First-principles data

We ran LDA on AlCu (P-6m2) (remark: without LO-TO splitting) and found that its highest-frequency Γ mode without LO–TO splitting is 322 1/cm. When C2 Si1 Ti1 (#186) is calculated with PBEsol, the enthalpy of formation is -0.1 eV atom⁻¹. We ran LDA on Co1 Fe1 O6 Pb2 (#225) (at 8 GPa) and found that its near-Fermi-level density of states (DOS, window half-width ≈ 0.2 eV) is 0.627 states/eV per atom, its spin polarization around the Fermi energy is -13.74 % and its maximum local spin moment is 2.268 μ_B. We ran PBEsol on Co1 Ni1 Pt2 (#47) (remark: doubtful: it includes the strain energy of another functional's geometry) and found that its enthalpy of formation is -0.1 eV atom⁻¹. When C1 Ru1 S1 (#31) is calculated with PBE, the lattice parameter along the a axis is 2.855 angstrom, the cell parameter along the b axis is 5.440 angstrom, the unit-cell parameter c is 4.592 angstrom, the density is 6.759 g/cc, the mean nearest-neighbour distance is 1.865 angstrom and the shortest S nearest-neighbour distance is 1.774 angstrom. We ran LAK on M'-LuTaO4 (#13) and found that its electron effective mass m* is 2.07 m_0. We ran PBE on Ag3SeS2 (P4/mmm) and found that its near-Fermi-level density of states (DOS, window half-width ≈ 0.2 eV) is 0.607 states/eV per atom. We ran GW (G0W0 from PBE) on Na1 O2 S1 Ta1 (#123) (+2% biaxial strain in the (110) plane) and found that its theoretical minimum direct band gap is 2.365 eV.